First-principles data

When BaBiO$_{2}$I (space group Cmcm, #63) is calculated with HSE06, the heat of formation is -1.90 eV atom⁻¹.
We ran PBEsol on lithium hexafluorogermanate (Li$_{2}$GeF$_{6}$) (space group P-31m, #162) and found that its lowest ω$_{opt}$(Γ) (< 0 if imaginary) is 157.3 cm^-1, its ε$_{∞}$ (isotropic average) is 2.217, its mean long-wavelength refractive index is 1.489 and its birefringence n$_{∥}$ − n$_{⊥}$ relative to the optic axis is 0.002.